DFT results

According to GGA-PBEsol, Nb_5 cluster on monolayer WSe2 (lowest-energy structure found, unreacted with the surface) (remark: the same calculation in r2SCAN+rVV10 missed its lab check; the intact adatom is only metastable; the program warned about an electronic state) has an average adatom–adatom binding energy per atom of the cluster, isolated-adatom reference (positive = attractive) of 2.82 eV and a detachment energy of one atom to an isolated adatom of 4.17 eV.
At the rev-vdW-DF2 level, Rh4 adsorbed on single-layer 1T-PtSe2 (lowest-energy structure found, unreacted with the surface) (remark: the same calculation in r2SCAN+rVV10 missed its lab check; rests on an intact structure that is metastable against reacting with the surface) shows an average adatom–adatom binding energy per atom of the cluster, isolated-adatom reference (positive = attractive) of 0.56 eV.
According to GGA-PBEsol, a 2-atom Zn cluster on monolayer h-BN (lowest form found, unreacted with the surface) (remark: the same calculation in r2SCAN+rVV10 missed its lab check) has an average adatom–adatom binding energy per atom of the cluster, isolated-adatom reference (positive = attractive) of 0.06 eV, a detachment energy of one atom to an isolated adatom of 0.13 eV, a per-atom energy with the bulk metal as zero of 1.47 eV and a cluster binding energy per atom with respect to atoms in vacuum (> 0 if bound) of 0.11 eV.
According to r2SCAN+rVV10, a 6-atom Ag cluster on β-Si3N4(10-10) with 4.5 NH2 and 4.5 NH per nm² (lowest-energy structure found, unreacted with the surface) (remark: this method missed its lab check; may include a change of the surface itself) has an average adatom–adatom binding energy per atom of the cluster, isolated-adatom reference (positive = attractive) of 1.25 eV, a detachment energy of one atom to an isolated adatom of 1.61 eV, a per-atom energy with the bulk metal as zero of 1.20 eV, a cluster binding energy per atom with respect to atoms in vacuum (> 0 if bound) of 1.97 eV, an energy to split into supported clusters of 4 and 2 atoms of 0.36 eV and an energy to split into supported clusters of 3 and 3 atoms of 1.05 eV.
At the GGA-PBEsol level, W_2 on clean Si0.5Ge0.5(100) p(2×2) (buckled-dimer reconstruction) (lowest-energy motif found, surface reactions not excluded) (remark: the same calculation in r2SCAN+rVV10 missed its lab check; may include a change of the surface itself; it reacts with the surface, and a lower structure may well be missing) shows an average adatom–adatom binding energy per atom of the cluster, isolated-adatom reference (positive = attractive) of 0.68 eV.
At the r2SCAN+rVV10 level, Mn_2 cluster on the clean distorted cubic TaN(100) surface (lowest-energy structure found, unreacted with the surface) (remark: this method missed its lab check; rests on an intact structure that is metastable against reacting with the surface; the slab's magnetism may be an artefact; a soft, vacancy-free slab, unlike the real crystal) shows an average adatom–adatom binding energy per atom of the cluster, isolated-adatom reference (positive = attractive) of 0.38 eV and a detachment energy of one atom to an isolated adatom of 0.77 eV.
According to GGA-PBEsol, Mn_4 on clean W-terminated WC(0001) (lowest-energy structure found, unreacted with the surface) (remark: the same calculation in r2SCAN+rVV10 missed its lab check) has an average adatom–adatom binding energy per atom of the cluster, isolated-adatom reference (positive = attractive) of 0.33 eV, a detachment energy of one atom to an isolated adatom of 0.33 eV, a cluster binding energy per atom with respect to atoms in vacuum (> 0 if bound) of 3.83 eV and an energy to split into supported clusters of 2 and 2 atoms of 0.91 eV.
According to r2SCAN+rVV10, Al_6 cluster on monolayer MoTe2 (lowest-energy structure found, unreacted with the surface) (remark: this method missed its lab check) has an average adatom–adatom binding energy per atom of the cluster, isolated-adatom reference (positive = attractive) of 0.98 eV, a detachment energy of one atom to an isolated adatom of 2.03 eV, a per-atom energy with the bulk metal as zero of 1.32 eV, a cluster binding energy per atom with respect to atoms in vacuum (> 0 if bound) of 2.42 eV, an energy to split into supported clusters of 4 and 2 atoms of 2.73 eV and an energy to split into supported clusters of 3 and 3 atoms of 3.18 eV.
At the HSE06+D3(BJ)//r2SCAN+rVV10 level, Mn_4 cluster on the bare buckled-dimer Si(100) surface in its p(2×2) cell (lowest-energy structure found, unreacted with the surface) (remark: the same calculation in r2SCAN+rVV10 missed its lab check; the intact adatom is only metastable; its magnetic state differs between methods; the flat form isn't level) shows an average adatom–adatom binding energy per atom of the cluster, isolated-adatom reference (positive = attractive) of 0.47 eV.
According to r2SCAN+rVV10, Sn_5 on Ru(0001) with 1 ML of H in fcc hollows (lowest-energy structure found, unreacted with the surface) (remark: this method missed its lab check; includes the adatoms' reaction with the surface's H) has an average adatom–adatom binding energy per atom of the cluster, isolated-adatom reference (positive = attractive) of 0.02 eV and a detachment energy of one atom to an isolated adatom of -0.11 eV.
At the r2SCAN+rVV10 level, Cu_3 on clean IrO2(110) (lowest-energy structure found, unreacted with the surface) (remark: this method missed its lab check; may include a change of the surface itself; the thin slab distorts) shows an average adatom–adatom binding energy per atom of the cluster, isolated-adatom reference (positive = attractive) of 0.38 eV and a detachment energy of one atom to an isolated adatom of 0.25 eV.
At the RPBE level, a 4-atom Al cluster on bare TaC(100) (lowest form found, unreacted with the surface) (remark: the same calculation in r2SCAN+rVV10 missed its lab check) shows an average adatom–adatom binding energy per atom of the cluster, isolated-adatom reference (positive = attractive) of 0.34 eV, a detachment energy of one atom to an isolated adatom of 0.52 eV, a per-atom energy with the bulk metal as zero of 0.17 eV, a cluster binding energy per atom with respect to atoms in vacuum (> 0 if bound) of 2.99 eV and an energy to split into supported clusters of 2 and 2 atoms of 0.28 eV.
According to r2SCAN+rVV10, the Pd_6 cluster on the clean wurtzite ZnO(10-10) surface (lowest-energy structure found, unreacted with the surface) (remark: this method missed its lab check) has an average adatom–adatom binding energy per atom of the cluster, isolated-adatom reference (positive = attractive) of 0.94 eV, a detachment energy of one atom to an isolated adatom of 1.15 eV, a cluster binding energy per atom with respect to atoms in vacuum (> 0 if bound) of 3.16 eV, an energy to split into supported clusters of 4 and 2 atoms of 1.71 eV and an energy to split into supported clusters of 3 and 3 atoms of 1.65 eV.
At the GGA-PBEsol level, W_3 on clean GaAs(110) (lowest-energy motif found, surface reactions not excluded) (remark: the same calculation in r2SCAN+rVV10 missed its lab check; may include a change of the surface itself; an atom lies within the surface; it reacts with the surface, and a lower structure may well be missing) shows an average adatom–adatom binding energy per atom of the cluster, isolated-adatom reference (positive = attractive) of 0.72 eV.
According to r2SCAN+rVV10, an adsorbed Ni5 cluster on an α-cristobalite SiO2(101) slab with areal densities of 2.4 nm⁻² for OSi(CH3)3 and 2.4 nm⁻² for OH (lowest-energy structure found, unreacted with the surface) (remark: this method missed its lab check; may include a change of the surface itself; an atom lies within the surface; includes the cost of raising sunken adatoms to the surface; rests on an intact structure that is metastable against reacting with the surface) has an average adatom–adatom binding energy per atom of the cluster, isolated-adatom reference (positive = attractive) of 1.10 eV and a detachment energy of one atom to an isolated adatom of 1.47 eV.
At the r2SCAN+rVV10 level, a cluster of 3 cobalt atoms on bare bixbyite-structured In2O3(111) (lowest-energy motif found, surface reactions not excluded) (remark: this method missed its lab check; it reacts with the surface, and a lower structure may well be missing; its magnetic state differs between methods) shows an average adatom–adatom binding energy per atom of the cluster, isolated-adatom reference (positive = attractive) of 0.21 eV and a cluster binding energy per atom with respect to atoms in vacuum (> 0 if bound) of 3.62 eV.